When TiW3 (space group Immm) (constrained to the TiCr3 lattice) is calculated with r2SCAN meta-GGA, the mean nearest-neighbour distance is 2.515 Å and the W-site bond distance averaged over the first neighbor shell is 2.656 Å.